Simulation summary

compound, symmetry, system, functional, Mn Bader charge [e], local magnetic moment on Mn [μ_B], relaxation volume [Å³], shortest Mn-W interatomic distance [Å]
W (wolfram), "Pm-3n, No. 223", "manganese on a lattice site, lowest-energy inequivalent site", r²SCAN, 0.10, 2.62, -4.0, 2.80